At the rev-vdW-DF2 level, MoCl<sub>4</sub> adsorbed on Si-terminated t-MoSi<sub>2</sub>(112) (remark: this method missed its lab check) shows a binding energy to the surface (negative if bound) of -2.70 eV and a reaction energy of formation from solid molybdenum, gaseous HCl and gaseous H<sub>2</sub> of -3.17 eV.
According to rev-vdW-DF2//r2SCAN+rVV10, the reaction [C2H3O2]* + Ti(NMe2)4 → NMe2* + [C2H3O2]Ti(NMe2)3 (Ti(NMe2)4 = tetrakis(dimethylamido)titanium) at a full inhibitor layer of acetic acid (bound by AcOH + OH* → C2H3O2* + H2O; 3.4 per nm²) on amorphous SiO<sub>2</sub> with 4.1 OH per 100 Å² of surface (1.45 nm² cell) (remark: not checked against measurements; from a constrained structure, not a true saddle; one patch of a glass that a learned potential made; the slab has a lower form) has a transition-state energy relative to the separated reactants of 0.17 eV and an activation energy from the adsorbed state of 0.79 eV.
According to HSE06 ΔSCF, a Si atom (bonded to 4 O at 1.60 to 1.63 Å; 3.0 Å from the defect's centre; 5.7 Å into the amorphous SiO2 from the interface) at a Si dangling bond (backed by three O) (charge 0; spin moment 1 μB; 3.3 Å into the amorphous SiO2 from the interface) in a stack of SiO<sub>2</sub>/Si(001) (model 4) (remark: atoms' shifts narrowly missed their lab check; one small model of the interface; the mean of any spin-split line; the frozen core made Si's shifts 12% too large in test molecules; includes this model's interface dipole) has a ΔBE(Si 2p) vs. the interior mean of defect-free Si of 3.76 eV.
At the rev-vdW-DF2 level, BF<sub>3</sub>(ads) on Mo(321) (remark: this method missed its lab check on binding energies) shows a free energy of adsorption with harmonic vibrational contributions at 200 °C and 10 Pa of 0.40 eV, a free energy of adsorption with harmonic vibrational contributions at 300 °C and 10 Pa of 0.64 eV and a free energy of adsorption with harmonic vibrational contributions at 400 °C and 10 Pa of 0.87 eV.
According to PBE0-D3(BJ), the gas-phase reaction BH2Br → BH + HBr (remark: not checked against measurements; the saddle lies below the separated products) has a ΔH‡_298K for a single step of 430.5 kJ mol⁻¹ and a one-step activation entropy at 298 K and 1 bar of 28 J/(mol K).
At the transition-state theory with Eckart tunneling on ωB97M-V//ωB97X-D3(BJ) level, the addition reaction MoO<sub>2</sub>Br<sub>2</sub> + HCl → MoO(OH)Br<sub>2</sub>Cl in the gas phase (remark: not checked against measurements; part of the path wasn't followed, so the barrier may be higher; may be far slower at low pressure) shows a log10 k at 100 °C (high-pressure limit, k in cm³ molecule⁻¹ s⁻¹) of -22.8, a log10 k at 200 °C (high-pressure limit, k in cm³ molecule⁻¹ s⁻¹) of -20.9, a log10 k at 300 °C (high-pressure limit, k in cm³ molecule⁻¹ s⁻¹) of -19.6 and a log10 k at 400 °C (high-pressure limit, k in cm³ molecule⁻¹ s⁻¹) of -18.6.
According to r2SCAN, an O atom (bonded to 1 In, 1 Ga and 2 Zn; 3.43 Å from the defect) at an O vacancy holding one H (charge +1; as H on metal; the missing O was bonded to 1 Ga and 3 Zn; nearest metals Zn at 1.8 Å, Zn at 1.9 Å, Zn at 2.6 Å, Ga at 3.0 Å and In at 3.4 Å) in amorphous InGaZnO<sub>4</sub> (a-InGaZnO<sub>4</sub>) (remark: such values missed their lab check; a learned potential made the glass; the sign means little, as η is near 1) has a ¹⁷O quadrupole coupling C_Q (eQV_zz/h) of 1.87 MHz and a η (EFG) of 0.92.
According to r2SCAN+rVV10, the P21/c monoclinic phase of ZrO<sub>2</sub> with Sc dopants at 6.25% of cation sites and charge-neutralizing O vacancies at 1.56% of sites (clamped to the polar phase's (111) plane at +3% biaxial strain, in its own lowest orientation, one quasi-random Zr30Sc2O63 cell) has a Sc effective coordination number of 6.2, an average bond distance of Sc to its bonded neighbors of 2.135 Å, a Zr effective coordination number of 6.6, an average bond distance of Zr to its bonded neighbors of 2.142 Å, an O effective coordination number of 3.4 and an average bond distance of O to its bonded neighbors of 2.140 Å.